formula; case; theory; remark; electron affinity (from the bulk band edge, mean of both faces) [eV]
M-phase (P21/c) ZrO2 (010) film with 6 layers of metal ions and vacuum on both sides; with 1 × (O replaced by NH) on each face per 27 Å² cell; one-shot HSE06 on r2SCAN+rVV10 orbitals and geometries; "not checked against measurements; sensitive to the arrangement of H; the k-mesh can miss a band edge"; 2.41
a free-standing (010) film of 2 cation layers cut from polar orthorhombic (Pmn21) HfO2; indexed on a 3.4 × 5.1 × 3.8 Å cell, bare; one-shot HSE06 on r2SCAN+rVV10 orbitals and geometries; "not checked against measurements; the k-mesh can miss a band edge"; 2.52
unsupported 6-cation-layer (010) slab cleaved from ferroelectric o-Hf0.5Zr0.5O2 (Pca21); polar axis c, Hf and Zr in alternate planes, with 2 × (O replaced by 2 F) on each face per 27 Å² cell; one-shot HSE06 on r2SCAN+rVV10 orbitals and geometries; "not checked against measurements; it may have no barrier to the lower form; only metastable; the k-mesh can miss a band edge"; 2.72